{"formula": "TiSiC2", "sg": "R3m", "xc": "LDA (VWN)", "theoretical VBM–CBM gap [eV]": 1.21}
{"formula": "trigonal Hg2PCl", "sg": "P3m1", "xc": "PBE+D3", "D(E) averaged from about 0.2 eV below to about 0.2 eV above E_F [states/eV per atom]": 0.161}
{"formula": "cubic Ni2InGe", "sg": "Fm-3m", "xc": "PET-OMat-S (machine-learned potential)", "E_form [eV atom⁻¹]": -0.03}
{"formula": "WSSe", "case": "sheet, -2% biaxial strain in its plane", "xc": "HSE06", "remark": "doubtful: the step to a band edge, which was taken from another method's bands, may not hold here", "conduction band minimum below the vacuum level [eV]": 3.81}